We ran harmonic transition-state theory on RPBE//rev-vdW-DF2 on the reaction MoCl* → Mo* + Cl* on Si-terminated Mo3Si(110) and found that its log10 of the forward rate constant in s⁻¹ at 200 °C is 0.0, its log10 of the forward rate constant in s⁻¹ at 300 °C is 2.1, its log10 of the forward rate constant in s⁻¹ at 400 °C is 3.6 and its log₁₀(k_−1/s⁻¹), reverse step, per site with θ = 1 for each reacting adsorbate, T = 300 °C is 11.8.
When the reaction CHNH2* → CHNH* + H* on Mo(321) is calculated with harmonic transition-state theory on RPBE//rev-vdW-DF2, the log10 of the forward rate constant in s⁻¹ at 200 °C is 3.9, the log10 of the forward rate constant in s⁻¹ at 300 °C is 5.5, the log10 of the forward rate constant in s⁻¹ at 400 °C is 6.6 and the log₁₀(k_−1/s⁻¹), reverse step, per site with θ = 1 for each reacting adsorbate, T = 300 °C is -3.5.
We ran harmonic transition-state theory on RPBE//rev-vdW-DF2 on the reaction cyclo[C(CH2CH3)CH(O)CHCHCHCH]* → cyclo[C(CH2CH2)CH(O)CHCHCHCH]* + H* on Ru(10-11) and found that its log10 of the forward rate constant in s⁻¹ at 200 °C is 5.0, its log10 of the forward rate constant in s⁻¹ at 300 °C is 6.2, its log10 of the forward rate constant in s⁻¹ at 400 °C is 7.0 and its log₁₀(k_−1/s⁻¹), reverse step, per site with θ = 1 for each reacting adsorbate, T = 300 °C is 6.3.
We ran harmonic transition-state theory on optB88-vdW//rev-vdW-DF2 on the reaction CHOH* → COH* + H* on Si-terminated MnP-type RhSi(011) (axes b < a < c) (remark: the same calculation in rev-vdW-DF2 missed its lab check on barriers) and found that its log10 of the forward rate constant in s⁻¹ at 200 °C is -1.4, its log10 of the forward rate constant in s⁻¹ at 300 °C is 1.2, its log10 of the forward rate constant in s⁻¹ at 400 °C is 3.0 and its log₁₀(k_−1/s⁻¹), reverse step, per site with θ = 1 for each reacting adsorbate, T = 300 °C is 6.9.
We ran harmonic transition-state theory on RPBE//rev-vdW-DF2 on *AlHI2 → *AlI2 + *H on the Al/Ni-terminated NiAl(110) facet and found that its log10 of the forward rate constant in s⁻¹ at 200 °C is 13.0, its log10 of the forward rate constant in s⁻¹ at 300 °C is 13.1, its log10 of the forward rate constant in s⁻¹ at 400 °C is 13.1, its log₁₀(k_−1/s⁻¹), reverse step, per site with θ = 1 for each reacting adsorbate, T = 300 °C is 11.5 and its log10 of the reaction probability per gas-surface collision at 300 °C is 0.0.
We ran harmonic transition-state theory on RPBE//rev-vdW-DF2 on *PH3 → *PH2 + *H over Rh(211) (remark: the saddle is mainly another motion than the bond's breaking) and found that its log10 of the forward rate constant in s⁻¹ at 200 °C is 9.1, its log10 of the forward rate constant in s⁻¹ at 300 °C is 9.6, its log10 of the forward rate constant in s⁻¹ at 400 °C is 10.0, its log₁₀(k_−1/s⁻¹), reverse step, per site with θ = 1 for each reacting adsorbate, T = 300 °C is 1.9 and its log10 of the reaction probability per gas-surface collision at 300 °C is 0.0.
When the reaction CH3NH2* → CH3* + NH2* on Al/Ir-terminated IrAl(110) is calculated with harmonic transition-state theory on r2SCAN+rVV10//rev-vdW-DF2 (remark: the same calculation in rev-vdW-DF2 missed its lab check on barriers), the log10 of the forward rate constant in s⁻¹ at 200 °C is -7.7, the log10 of the forward rate constant in s⁻¹ at 300 °C is -3.8, the log10 of the forward rate constant in s⁻¹ at 400 °C is -1.1, the log₁₀(k_−1/s⁻¹), reverse step, per site with θ = 1 for each reacting adsorbate, T = 300 °C is -5.4 and the log10 of the reaction probability per gas-surface collision at 300 °C is -9.9.
When the reaction Hdmap* → dmap* + H* on Ni-terminated δ-Ni2Si(100) (axes b < a < c) (Hdmap: 1-dimethylamino-2-propanol, dmap: 1-dimethylamino-2-propoxide) is calculated with harmonic transition-state theory on RPBE//rev-vdW-DF2, the log10 of the forward rate constant in s⁻¹ at 200 °C is 4.9, the log10 of the forward rate constant in s⁻¹ at 300 °C is 6.3, the log10 of the forward rate constant in s⁻¹ at 400 °C is 7.2, the log₁₀(k_−1/s⁻¹), reverse step, per site with θ = 1 for each reacting adsorbate, T = 300 °C is 4.0 and the log10 of the reaction probability per gas-surface collision at 300 °C is -9.6.
We ran harmonic transition-state theory on RPBE//rev-vdW-DF2 on *Ti(NH)F4 + *H → *Ti(NH)F3 + *HF on the mixed N/Ti-terminated TiN(100) surface (remark: a reactant or product has no intact minimum) and found that its common logarithm of the rate constant of the forward reaction in s⁻¹ per site, at 200 °C and unit coverages is -0.7, its common logarithm of the rate constant of the forward reaction in s⁻¹ per site, at 300 °C and unit coverages is 1.7 and its common logarithm of the rate constant of the forward reaction in s⁻¹ per site, at 400 °C and unit coverages is 3.4.
When Mo(CO)* dissociation to Mo* + CO* over the Si-terminated tetragonal MoSi2(112) slab is calculated with harmonic transition-state theory on rev-vdW-DF2 (remark: this method missed its lab check on barriers), the log10 of the forward rate constant in s⁻¹ at 200 °C is -0.3, the log10 of the forward rate constant in s⁻¹ at 300 °C is 1.9, the log10 of the forward rate constant in s⁻¹ at 400 °C is 3.4 and the log₁₀(k_−1/s⁻¹), reverse step, per site with θ = 1 for each reacting adsorbate, T = 300 °C is 13.0.
When the reaction Al(N(CH3)2)3* → Al(N(CH3)2)2* + N(CH3)2* on Al-terminated Al3Ta(110) is calculated with harmonic transition-state theory on optB88-vdW//rev-vdW-DF2 (remark: the same calculation in rev-vdW-DF2 missed its lab check on barriers), the log10 of the forward rate constant in s⁻¹ at 200 °C is 4.4, the log10 of the forward rate constant in s⁻¹ at 300 °C is 5.8, the log10 of the forward rate constant in s⁻¹ at 400 °C is 6.9, the log₁₀(k_−1/s⁻¹), reverse step, per site with θ = 1 for each reacting adsorbate, T = 300 °C is 5.2 and the log10 of the reaction probability per gas-surface collision at 300 °C is 0.0.
When SiBr* + * → Br* + Si* on W(110), with * a surface site is calculated with harmonic transition-state theory on rev-vdW-DF2 (remark: this method missed its lab check on barriers; the saddle is mainly another motion than the bond's breaking), the log10 of the forward rate constant in s⁻¹ at 200 °C is 9.3, the log10 of the forward rate constant in s⁻¹ at 300 °C is 9.8, the log10 of the forward rate constant in s⁻¹ at 400 °C is 10.1 and the log₁₀(k_−1/s⁻¹), reverse step, per site with θ = 1 for each reacting adsorbate, T = 300 °C is 2.4.